Computed values

At the r2SCAN+rVV10 with HSE06 band edges level, a vacant Te site in Te2SO7 in Pmn21 (remark: From another starting structure this defect rearranged the whole cell, so a lower form exists, its energies are upper limits, and its levels may be wrong) shows a transition level ε(2+/+) measured from the VBM of 0.19 eV, a transition level ε(2+/+) measured down from the CBM of 4.76 eV, a transition level ε(+/-) measured from the VBM of 1.25 eV and a transition level ε(+/-) measured down from the CBM of 3.70 eV.
According to HSE, a vacant Mg site in ordered Mg0.5Hg0.25Zn0.25S in I-42m has a transition level ε(4+/2+) measured from the VBM of 0.34 eV, a transition level ε(4+/2+) measured down from the CBM of 2.44 eV, a transition level ε(2+/0) measured from the VBM of 1.02 eV, a transition level ε(2+/0) measured down from the CBM of 1.77 eV, a transition level ε(0/2-) measured from the VBM of 1.44 eV and a transition level ε(0/2-) measured down from the CBM of 1.34 eV.
At the HSE level, a native O interstitial in antimony trisulfate (Sb2(SO4)3) in P21/c shows a transition level ε(2+/0) measured from the VBM of 1.44 eV, a transition level ε(2+/0) measured down from the CBM of 4.14 eV, a transition level ε(0/2-) measured from the VBM of 1.63 eV and a transition level ε(0/2-) measured down from the CBM of 3.95 eV.
According to HSE, I on Te's site in MgTe in F-43m has a transition level ε(+/0) measured from the VBM of 3.18 eV, a transition level ε(+/0) measured down from the CBM of 0.15 eV, a transition level ε(0/-) measured from the VBM of 3.30 eV and a transition level ε(0/-) measured down from the CBM of 0.03 eV.